DFT results

## clean Ge(001)-(2×1) apart from the reaction site, reaction H* + H* → H2(g) (recombinative desorption) at facing atoms of two dimer rows (Ge-H and Ge-H), lateral cell area of 2.56 nm²
r2SCAN+rVV10 results
remark: not checked against measurements
reaction energy to the separated products: 0.84 eV
reaction energy with products still adsorbed: 0.78 eV
desorption energy of the gas-phase product: 0.06 eV

## hydrogenated amorphous silicon carbonitride (SiCN:H) with 21% H (modelled as Si46N32C26H28), reaction Si-C + HCl → Si-Cl + H-C of one molecule with one Si-C bond, at one 1.92 Å bond picked as typical, with the attacked Si bonded to 1 H, 1 N and 2 C, and the leaving C to 4 Si at angles of 97°, 111° and 119° to the bond
PBE0-D3(BJ) on r2SCAN+rVV10 geometries results
remark: the same calculation in r2SCAN+rVV10 missed its lab check on reaction energies; the glass is a bond-switching model; this glass's gap and easiest reactions may be those of defects; the molecule splits at another bond first
net reaction energy E$_{rxn}$ (reference: molecule in vacuum and empty glass matrix, negative values favorable): 0.07 eV

## bond scission of adsorbed CH$_3$C(CH$_3$)NCHCH that gives CH$_3$C(CH$_3$)N* and C$_2$H$_2$* on the Al-terminated (10$\bar{1}$1) surface of Ni$_2$Al$_3$
optB88-vdW//rev-vdW-DF2 results
remark: not checked against measurements
energy change of the surface reaction, each species adsorbed on its own: -1.03 eV

## surface reaction cyclo[CH(SiI$_2$)CHCHCHCH]* → (C5H5)* + SiI$_2$* over the Si/Ti-terminated (0001) plane of Ti$_5$Si$_3$
RPBE//rev-vdW-DF2 results
remark: not checked against measurements; the surface itself rearranges; the program warned about an electronic state
energy change of the surface reaction, each species adsorbed on its own: -1.42 eV

## CH$_3$CH* dissociation to CH$_3$C* + H* on the HfN(100) surface exposing both Hf and N
rev-vdW-DF2 results
remark: not checked against measurements
energy change of the surface reaction, each species adsorbed on its own: 0.54 eV

## Mo(110) with 8.0 F per nm² on its terrace, etch step *MoF5 + *F → MoF6(g) (the Mo is an adatom, and takes F from the terrace), 1.12 nm² cell
RPBE//r2SCAN+rVV10 results
remark: not checked against measurements
reaction energy to the separated products: 2.16 eV

## hydrogenated amorphous silicon (a-Si:H) containing 10% hydrogen (H$_{12}$Si$_{108}$ supercell), reaction Si-Si + HBr → Si-Br + H-Si of one molecule with one Si-Si bond, lowest located in a site search for this bond type
r2SCAN on r2SCAN+rVV10 geometries results
remark: the same calculation in r2SCAN+rVV10 missed its lab check on reaction energies; a learned potential made the glass; some cells of the glass have a lower form
net reaction energy E$_{rxn}$ (reference: molecule in vacuum and empty glass matrix, negative values favorable): -1.28 eV

## OCHCHCO* → OCCHCO* + H* on Rh(100)
RPBE//rev-vdW-DF2 results
remark: not checked against measurements
energy change of the surface reaction, each species adsorbed on its own: -0.04 eV

## step Si(CH3)(CHCH2)* → SiCH3* + CH2CH* on the (001) surface of η2-CuAl (b < c < a) with Al/Cu termination
rev-vdW-DF2 results
remark: not checked against measurements
energy change of the surface reaction, each species adsorbed on its own: 0.23 eV

## clean w-ZnO(10$\bar{1}$0), etch step *OH + *OH → *O + H2O(g) (H2O forming from OH and a neighbouring OH; once the site has reacted with 2 HF), 1.34 nm² slab model
RPBE//r2SCAN+rVV10 results
remark: not checked against measurements; the initial surface may have a lower form
reaction energy to separated products: 1.79 eV
ΔE$_{rxn}$ to the adsorbed (pre-desorption) products: 0.46 eV

## reaction AlH(CH3)2* → AlH(CH3)* + CH3* on Al-terminated γ-TiAl(110) precovered with 17.5 Al per nm², lateral cell area: 1.37 nm²
r2SCAN+rVV10//rev-vdW-DF2 results
remark: this method puts whole depositions too far uphill; an adsorbed state may be short-lived; the slab's lower magnetic state isn't used
energy change of the surface reaction, each species adsorbed on its own: 0.03 eV

## the reaction Cu(acac)2* + H* → Cu(acac)* + Hacac* on Al/Cu-terminated θ-CuAl2(101), Hacac: acetylacetone (enol), acac: acetylacetonate
RPBE//rev-vdW-DF2 results
remark: this method puts whole depositions too far uphill
energy change of the surface reaction, each species adsorbed on its own: 0.54 eV

## reaction Al(N(CH3)2)2(MeCp)* → Al(N(CH3)2)2* + (MeCp)* on Al-terminated D023-ZrAl3(110)
RPBE//rev-vdW-DF2 results
remark: this method puts whole depositions too far uphill
energy change of the surface reaction, each species adsorbed on its own: -0.70 eV

## CH$_3$OH(ads) → CH$_3$O(ads) + H(ads) on acetylacetonate-covered Ru(0001) (2.5 ligands/nm²), 1.59 nm² cell, acac: acetylacetonate
rev-vdW-DF2 results
remark: not checked against measurements
energy change of the surface reaction, each species adsorbed on its own: -0.46 eV

## the reaction SiHCH2CHCH2* → SiCH2CHCH2* + H* on Ni/Si-terminated NiSi(010) (axes b < a < c)
RPBE//rev-vdW-DF2 results
remark: not checked against measurements
energy change of the surface reaction, each species adsorbed on its own: 0.07 eV

## elementary step Co(CH$_2$CCH$_2$)(CO)* + * → Co(CO)* + CH$_2$CCH$_2$* on Co(0001)
RPBE//rev-vdW-DF2 results
remark: this method puts whole depositions too far uphill; a ligand is bound by another atom than usual; the program warned about an electronic state
energy change of the surface reaction, each species adsorbed on its own: 0.51 eV

## reaction Ir(MeCp)* + H* → Ir* + MeCpH* on Ir(100), MeCpH: 1-methylcyclopentadiene
r2SCAN+rVV10//rev-vdW-DF2 results
remark: this method puts whole depositions too far uphill
energy change of the surface reaction, each species adsorbed on its own: 0.81 eV

## reaction iPr-dad* → CH3CH(CH3)NCHCNCH(CH3)CH3* + H* on Co/Si-terminated CoSi2(110), iPr-dad: 1,4-diisopropyl-1,4-diazabutadiene
RPBE//rev-vdW-DF2 results
remark: not checked against measurements
energy change of the surface reaction, each species adsorbed on its own: -0.34 eV

## hydroxylated monoclinic HfO$_2$ ($\bar{1}$11) with terminal and bridging OH densities of 2.3 and 2.3 nm⁻² respectively, reaction OH* + H2O2 → OOH* + H2O (surface group's replacement), lateral cell size 1.31 nm²
RPBE//r2SCAN+rVV10 results
remark: not checked against measurements; the reference surface relaxed to a lower form; the surface rearranged as it relaxed
final-state energy with the by-product desorbed, referenced to the isolated reactants: 0.13 eV
reaction energy at the best site found, after byproduct desorption and relative to the separated reactants: -0.09 eV
pre-desorption reaction energy E$_{rxn}$ (vs. separated reactants): -0.41 eV
E$_{des}$ of the gas-phase product: 0.54 eV

## the reaction AlClI* → AlCl* + I* on Al-terminated NiAl(100)
RPBE//rev-vdW-DF2 results
remark: this method puts whole depositions too far uphill
energy change of the surface reaction, each species adsorbed on its own: -0.75 eV

## formation of Ta(HI)NI$_2$* from Ta(NH)I$_3$* on the N-terminated (10$\bar{1}$1) facet of ε-phase TaN
rev-vdW-DF2 results
remark: this method puts whole depositions too far uphill; a pose with a barely broken bond is lower
energy change of the surface reaction, each species adsorbed on its own: 0.59 eV

## clean GaSb(110) surface, etch step (*Sb)2(*SbH)GaCl → the surface without it + GaCl(g) (GaCl leaving; once the site has reacted with 1 HCl), A = 1.58 nm² per surface cell
RPBE//r2SCAN+rVV10 results
remark: not checked against measurements; it's only for a move to another site
ΔE$_{rxn}$ (to adsorbed products): 0.54 eV

## elementary step cyclo[CH(SiCl$_3$)CHCHCHCH]* → C5H5* + SiCl$_3$* on Si-terminated ZrSi$_2$(021) (axes c < a < b)
rev-vdW-DF2 results
remark: not checked against measurements
energy change of the surface reaction, each species adsorbed on its own: -0.45 eV

## the reaction SiH3SiH* → SiH3* + SiH* on Si-terminated HfSi(210) (axes b < c < a)
r2SCAN+rVV10//rev-vdW-DF2 results
remark: not checked against measurements; an adsorbate has partly split
energy change of the surface reaction, each species adsorbed on its own: 0.15 eV